Calculated properties

- PdGeSe3 (C2/m), at 300 K: r2SCAN+rVV10 frequency below which phonons contribute 50% of κL 54 cm⁻¹, frequency below which phonons contribute 90% of κL 109 cm⁻¹
- BaGe₃O₉Sr₂ (P-1, No. 2), at 300 kelvin: DFT (r2SCAN) frequency below which phonons contribute 50% of κL 38 cm⁻¹, frequency below which phonons contribute 90% of κL 144 cm⁻¹
- CrP2S7 (C2), at 300 K: r2SCAN+rVV10 frequency below which phonons contribute 50% of κL 45 cm⁻¹, frequency below which phonons contribute 90% of κL 218 cm⁻¹
- AlCaGaSe₄ (P4/nbm, No. 125), at 300 kelvin: r2SCAN+rVV10 frequency below which phonons contribute 50% of κL 48 cm⁻¹, frequency below which phonons contribute 90% of κL 144 cm⁻¹
- AsO₅Sb (P2₁2₁2₁, No. 19), at 300 kelvin: DFT (r2SCAN) frequency below which phonons contribute 50% of κL 54 cm⁻¹, frequency below which phonons contribute 90% of κL 128 cm⁻¹
- Cu₄Te₄Ti (I-42m, No. 121), at 300 kelvin: DFT (r2SCAN) frequency below which phonons contribute 50% of κL 29 cm⁻¹, frequency below which phonons contribute 90% of κL 62 cm⁻¹
- ordered Sn₀.₅Ge₀.₅Te (Pm, No. 6), at 300 kelvin: r2SCAN+rVV10 frequency below which phonons contribute 50% of κL 48 cm⁻¹, frequency below which phonons contribute 90% of κL 107 cm⁻¹
- Mg6ZrS8 (Fm-3m), at 300 K: DFT (r2SCAN) frequency below which phonons contribute 50% of κL 66 cm⁻¹, frequency below which phonons contribute 90% of κL 232 cm⁻¹